Simulation summary

| Crystal | Case | Functional | Remark | Base-10 logarithm of the defect diffusivity in cm²/s at 100 °C, Fermi energy at the conduction band edge, with trapping at charge 0 | Base-10 logarithm of the defect diffusivity in cm²/s at 200 °C, Fermi energy at the conduction band edge, with trapping at charge 0 | Base-10 logarithm of the defect diffusivity in cm²/s at 300 °C, Fermi energy at the conduction band edge, with trapping at charge 0 | Base-10 logarithm of the defect diffusivity in cm²/s at 400 °C, Fermi energy at the conduction band edge, with trapping at charge 0 |
|---|---|---|---|---|---|---|---|
| an O vacancy in amorphous InGaZnO4 of low density (5.24 g/cm³) | 168-atom sample no. 1 | HISS + transition-state theory with r2SCAN prefactors | a learned potential made the glass; not checked against measurements; corrected for the glass's own relaxation | -37.3 | -29.6 | -24.6 | -21.1 |